r2SCAN+rVV10 run on OH-terminated α-cristobalite SiO2(101) with 4.9 OH nm⁻² as single silanols, reaction O-H* + TiCp(NMe2)3 → O-Ti(C5H5)(NMe2)2* + HNMe2 (first ligand exchange), in-plane supercell area of 1.63 nm² finished: position of the slab's highest filled level on the vacuum scale prior to the reaction step = -8.31 eV, lowest unoccupied eigenvalue of the slab prior to the step (E_vac = 0) = -1.60 eV, energy of the slab's highest occupied state with respect to vacuum after reaction and desorption of any gaseous byproduct = -5.16 eV, slab LUMO energy relative to vacuum after the reaction step (any gaseous product removed) = -2.12 eV